Computed values

| compound | system | theory | remark | result |
|---|---|---|---|---|
| N vacancy close to the GaN(0001)/Al<sub>2</sub>O<sub>3</sub> interface | 1.5 Å into GaN from interface 1, Ga-face GaN (0001) / Al<sub>2</sub>O<sub>3</sub>, 4-fold Ga coordination | HISS | one site in one model; the defect moves or rebonds away from this site; includes a wider rearrangement of the stack; not converged with the cell's size; the same calculation in HSE06 missed its lab check | (+3/+1) charge transition level above the VBM of GaN 1.91 eV |
| an O vacancy near the interface of SiO2 on the polar faces of GaN | 4.8 Å into the amorphous SiO2 from interface 2, the N face, (000-1), of GaN against SiO2, at a site bonded to 2 Si | HISS | one site in one model; a metastable level in HSE06; the same calculation in HSE06 missed its lab check | (+1/0) charge transition level above the VBM of GaN 1.38 eV |
| H_i at the Si<sub>3</sub>N<sub>4</sub>/GaN interface for both polarities of GaN | defect bound to 1 N at q = +1 and to 1 Si at q = -1, located in amorphous Si<sub>3</sub>N<sub>4</sub> 0.9 Å from interface 2 with N-polar (000-1) GaN | DFT-HSE06 | one site in one model; a metastable level; this method missed its lab check | (0/-1) charge transition level above the VBM of GaN 1.26 eV; conduction band minimum of GaN minus the (0/-1) charge transition level 1.95 eV; ε(0/-1) − E<sub>VBM</sub>, a-Si<sub>3</sub>N<sub>4</sub> 0.95 eV; thermodynamic transition level (0/-1), energy below the conduction band minimum of amorphous Si<sub>3</sub>N<sub>4</sub> 3.49 eV |